Computed values

formula  system  theory  remark  Gibbs free energy increase at 25 °C between the two points that define the ωB97M-V barrier [kJ/mol]
aqueous cleavage of the Si-Ge bond of Si(OH)2-Ge on an edge of a ten-atom cage cut from silicon and capped with H, as on a (100) face, with Si elsewhere (a cluster model of SiGe) by HF  associative pathway, 3 additional explicit waters, etchant concentration 1 mol/L  B3LYP-D4/C-PCM  this method missed its lab check; ωB97M-V's barriers for Ge and SiGe are far above those from measured etch rates  63.4
aqueous Ta-O scission with HF2⁻ as the etching species (TaO(OH)2-OTaO(OH)2 cluster for Ta2O5)  no further explicit solvent waters, etchant at 1 M, metal binds the new group first  B3LYP-D4/C-PCM  this method missed its lab check; rough, as its top isn't a saddle; the metal has fewer neighbors than in many solids, so may react far more easily than its film; the metal may hold too few waters; with so few waters the barrier may be far off; ωB97M-V's barriers on metals are below measured ones; forms with a further bridge, which can be much lower, were left out  45.7
Si-O bond breaking by HF(aq) in SiO2 modeled as a Si(OH)F2-OSiH3 cluster  associative pathway, 2 additional explicit waters, etchant concentration 1 mol/L  B3LYP-D4/C-PCM  this method missed its lab check  43.6
the aqueous oxidation of the Si-Si bond of SiH(SiH3)2-SiH3 (a cluster model of silicon) by HO2⁻  6 further explicit waters, etchant at 1 mol/L, multistep oxidation  B3LYP-D4/C-PCM  this method missed its lab check  67.0
the aqueous oxidation of the Ge-Si bond of Ge(SiH3)F2-SiH3 (a cluster model of SiGe) by HO2⁻  3 further explicit waters, etchant at 1 mol/L, multistep oxidation  B3LYP-D4/C-PCM  this method missed its lab check; rough, as its top isn't a saddle; ωB97M-V's barriers for Ge and SiGe are far above those from measured etch rates  46.1
reaction of HF with Ge(OH)3–OSiH3 (model compound for oxidized SiGe) that cleaves the Ge–O linkage in aqueous solution  no explicit water beyond the model, etchant concentration 1 mol·L⁻¹, associative mechanism  B3LYP-D4/C-PCM  this method missed its lab check  76.9
oxidation of the Si–H bond in the silicon cluster model SiH(SiH3)2–H by aqueous H2O2  1 M etchant, +4 explicit H2O, multi-step oxidation  B3LYP-D4/C-PCM  this method missed its lab check  135.6
cleavage of SiH(NH2)2-SiH3 at its Si-Si bond by HF in water, as a cluster model for silicon-rich nitride  associative pathway, 3 additional explicit waters, etchant concentration 1 mol/L  B3LYP-D4/C-PCM  this method missed its lab check; probably overstates the barrier, as another protonated group would leave first  58.7
silicon–carbon bond cleavage by H3PO4 under aqueous conditions for SiC or SiCO modeled as the cluster Si(OH)F2-CH2SiH3  associative pathway, 3 additional explicit waters, etchant concentration 1 mol/L  B3LYP-D4/C-PCM  this method missed its lab check  168.1
the aqueous cleavage of the Ge-Si bond of Ge(SiH3)3-SiH3 (a cluster model of SiGe) by HF2⁻ with NH4⁺  3 further explicit waters, etchant at 1 mol/L, its parts already together, direct path with no adduct  B3LYP-D4/C-PCM  this method missed its lab check; ωB97M-V's barriers for Ge and SiGe are far above those from measured etch rates  194.6
aqueous oxidation of the Si-H bond of Si-H at a corner of a ten-atom cage cut from silicon and capped with H, as on a (111) face (a cluster model of silicon) by H2O2 with NH3  microsolvated by 3 additional waters, 1 M etchant with its components preassociated, oxidation via a stepwise route  B3LYP-D4/C-PCM  this method missed its lab check  113.2
Sn(OH)3–OIn(OH)2(H2O) cluster model of an oxide of In, Ga, Zn or Sn (cf. IGZO, ITO) with its Sn–O bond cleaved by HF2⁻ in aqueous solution  pathway with the entering group first bound to the metal, at 1 M etchant with 3 more explicit waters  B3LYP-D4/C-PCM  this method missed its lab check; the metal has fewer neighbors than in many solids, so may react far more easily than its film; the metal may hold too few waters; ωB97M-V's barriers on metals are below measured ones; forms with a further bridge, which can be much lower, were left out  64.0